BaMg<sub>2</sub>Hf<sub>2</sub>O<sub>7</sub> (space group I4/mmm, tetragonal), at T = 300 K | DFT (r2SCAN) | frequency at which the normalised accumulated lattice thermal conductivity for 100 nm crystallites reaches 50% 133 1/cm | frequency at which the normalised accumulated lattice thermal conductivity for 100 nm crystallites reaches 90% 382 1/cm
La<sub>3</sub>PdO<sub>6</sub> (space group R-3, rhombohedral), at T = 300 K | DFT (r2SCAN) | frequency at which the normalised accumulated lattice thermal conductivity for 100 nm crystallites reaches 50% 61 1/cm | frequency at which the normalised accumulated lattice thermal conductivity for 100 nm crystallites reaches 90% 165 1/cm
BaPd(PO<sub>4</sub>)<sub>2</sub> (space group R-3, rhombohedral), at T = 600 K | DFT (r2SCAN) | frequency at which the normalised accumulated lattice thermal conductivity for 100 nm crystallites reaches 50% 71 1/cm | frequency at which the normalised accumulated lattice thermal conductivity for 100 nm crystallites reaches 90% 305 1/cm
Cd<sub>5</sub>TeS<sub>4</sub> (space group R3m, rhombohedral), at T = 300 K | r2SCAN+rVV10 | frequency at which the normalised accumulated lattice thermal conductivity for 100 nm crystallites reaches 50% 47 1/cm | frequency at which the normalised accumulated lattice thermal conductivity for 100 nm crystallites reaches 90% 104 1/cm
CuZn(OH)<sub>3</sub>Cl (space group P2<sub>1</sub>/m, monoclinic), at T = 300 K | r2SCAN+rVV10 | frequency at which the normalised accumulated lattice thermal conductivity for 100 nm crystallites reaches 50% 60 1/cm | frequency at which the normalised accumulated lattice thermal conductivity for 100 nm crystallites reaches 90% 170 1/cm
RuSi<sub>4</sub>P<sub>4</sub> (space group P1, triclinic), at T = 300 K | DFT (r2SCAN) | frequency at which the normalised accumulated lattice thermal conductivity for 100 nm crystallites reaches 50% 127 1/cm | frequency at which the normalised accumulated lattice thermal conductivity for 100 nm crystallites reaches 90% 219 1/cm
cubic CsMnF3 (space group Pm-3m), at 300 K | r2SCAN+U | frequency at which the normalised accumulated lattice thermal conductivity for 100 nm crystallites reaches 50% 74 1/cm | frequency at which the normalised accumulated lattice thermal conductivity for 100 nm crystallites reaches 90% 221 1/cm
K<sub>5</sub>AuO<sub>2</sub>I<sub>2</sub> (space group Pbam, orthorhombic), at T = 300 K | r2SCAN+rVV10 | frequency at which the normalised accumulated lattice thermal conductivity for 100 nm crystallites reaches 50% 40 1/cm | frequency at which the normalised accumulated lattice thermal conductivity for 100 nm crystallites reaches 90% 110 1/cm
CdSeO<sub>4</sub>·H<sub>2</sub>O (space group P2<sub>1</sub>/c, monoclinic), at T = 300 K | DFT (r2SCAN) | frequency at which the normalised accumulated lattice thermal conductivity for 100 nm crystallites reaches 50% 39 1/cm | frequency at which the normalised accumulated lattice thermal conductivity for 100 nm crystallites reaches 90% 102 1/cm
Zn2Sc2O5 (space group R3m), at 600 K | DFT (r2SCAN) | frequency at which the normalised accumulated lattice thermal conductivity for 100 nm crystallites reaches 50% 105 1/cm | frequency at which the normalised accumulated lattice thermal conductivity for 100 nm crystallites reaches 90% 283 1/cm
TbAgTe<sub>2</sub> (space group P-42<sub>1</sub>m, tetragonal), at T = 300 K | r2SCAN+rVV10 | frequency at which the normalised accumulated lattice thermal conductivity for 100 nm crystallites reaches 50% 32 1/cm | frequency at which the normalised accumulated lattice thermal conductivity for 100 nm crystallites reaches 90% 96 1/cm
B<sub>6</sub>C (space group R-3m, rhombohedral), at T = 600 K | DFT (r2SCAN) | frequency at which the normalised accumulated lattice thermal conductivity for 100 nm crystallites reaches 50% 256 1/cm | frequency at which the normalised accumulated lattice thermal conductivity for 100 nm crystallites reaches 90% 536 1/cm